| Crystal | Symmetry | System | Method | Remark | Substitution energy E_sub [eV] |
|---|---|---|---|---|---|
| trigonal MoS2TaTe2 | P3m1 | P_S defect (next to 3 Mo), 1 in 8 | PBE+D3(BJ) | doubtful: the cells may differ in a second way, such as a distortion that only some of them made, so their differences needn't come from the stated change | 1.28 |
| monoclinic C5Hf6 | C2/m | P_C defect (site 3 of 3), 1 in 15 | PET-OMAD-S (machine-learned potential) | - | 0.31 |